Within HSE, InNb5Te3 in Cm is found to have a theoretical energy gap of 0.00 eV.
rhombohedral Bi26S3Se8Te11Th in R3, #146 was studied in vdW-DF-cx, where its volume per atom equals 31.8 Å³/atom.